Computed values

YScAl2O6 (yttrium scandium aluminum oxide) (space group R32, No. 155)
functional: revPBE
remark: doubtful: it includes the strain energy of another functional's geometry
formation energy referenced to the R-3c phases of YAlO3 and ScAlO3: 13.21 meV atom⁻¹